DFT results

Ge4SSe3 (Pm) / rev-vdW-DF2 / Hill shear modulus 19.66 GPa / modulus of elasticity (Hill average) 48.11 GPa / Voigt-Reuss-Hill Poisson ratio ν_VRH 0.224
rutile (TiO₂), (110)-oriented surface, d_slab = 6.5 Å / DFT-PBEsol / surface energy γ 0.43 J/m^2 [experiment: TiO2 (rutile, P42/mnm): mean surface energy = 2.2 J/m² (surface enthalpy)]